[PBEsol with spin–orbit coupling + Landauer transport] N-doped Σ3 (111)[11̄0] coherent twin grain boundary of fcc Ir, interstitial solute, 5.21×10¹⁴ atoms/cm² (remark: the same calculation in r2SCAN missed its lab check on pure metals' clean boundaries; may not be converged): added area-specific resistance vs. the undoped boundary = 0.412 fΩ m², AR = 0.550 fΩ m², mean electron reflectance = 49.9 %, area-normalized Landauer conductance = 0.9082 ×10¹⁵ S/m²
[ωB97M-V//ωB97X-D3(BJ)] gas-phase dissociation Sc(NH2)(OiPr)2⁻ → Sc(OiPr)2⁻ + NH2 (remark: not checked against measurements): D(0 K) = 3.71 eV
[LAK ΔSCF on r2SCAN geometries] a-InGaO (In:Ga = 1:1), O atom (neighbours Ga at 1.79 Å (which has 4 O), In at 2.11 Å (5 O), In at 2.12 Å (6 O)), undefected host, quenched structure no. 5 (remark: not checked against measurements; a learned potential made the glass): O 1s core-level binding energy shift relative to the O average in the defect-free film = -0.12 eV
[DFT-r2SCAN] amorphous InGaZnO_x (In/Ga/Zn molar ratio 4/1/1), Ga atom (bonded to 5 O; 3.75 Å from the defect) at an O vacancy (charge +2; the missing O was bonded to 4 In; nearest metals In at 2.0 Å, In at 2.6 Å, In at 2.6 Å, In at 2.7 Å and In at 3.6 Å) (remark: not checked against measurements; a learned potential made the glass; includes a lasting rearrangement of the glass; without the cell's charged background, about 0.2 eV higher per unit of positive charge; with the core hole its sign may differ): initial-state contribution to the Ga 1s binding energy shift from the average over Ga atoms in the defect-free film = 0.10 eV, Ga 1s binding energy shift in the initial-state approximation, relative to the same atom without the defect = 0.09 eV